| Crystal | Symmetry | System | Method | Remark | Result |
|---|---|---|---|---|---|
| PdV | - | (001) slab, about 12 Å thick, with Ag for the outermost Pd | vdW-DF-cx | - | theoretical band gap 0.00 eV |
| Cd₄S₄TeZn(100) | I4̄m2 | 8.3 Å film | LDA | - | VBM depth below vacuum 5.33 eV |
| Al₂As₃Ga(100) | Pmn2₁ | 12.1 Å film | PBEsol+D3(BJ) | doubtful: it includes the strain energy of another functional's geometry | surface energy per unit area 1.04 J m⁻² |
| Al₃IrPd₂Y₃ | P31m | neutral Y antisite on the Al site (Y_Al), 27-atom cell | r2SCAN | - | mean outward relaxation of the nearest neighbours around the defect 0.076 Å; largest displacement of a host atom 0.175 Å |
| diamond cubic Si | - | substitutional Re atom (Re_Si), 1 in 32 | r2SCAN | - | M_tot per cell 1.001 Bohr magnetons; largest on-site spin moment 0.771 Bohr magnetons |
| AuBi₂Ca(100) | P4/nmm | 11.7 Å film | HSE06 | - | theoretical band gap 0.00 eV |
| BrOSc | - | neutral Br vacancy defect (Vac_Br) in a sheet, 24-atom cell | PBEsol | - | out-of-plane distance between the outermost atoms 5.796 Å; mean outward relaxation of the nearest neighbours around the defect 0.034 Å; largest displacement of a host atom 0.121 Å |
| BaPbHf2O6 | Pmm2 | N substituting for O (site 4 of 4), 8.33% N | HSEsol | - | theoretical maximum bandgap in the neighbourhood of the Fermi energy 1.852 eV; theoretical occupied-unoccupied gap 0.792 eV; M_tot per cell 1 Bohr magnetons; largest on-site spin moment 0.536 Bohr magnetons |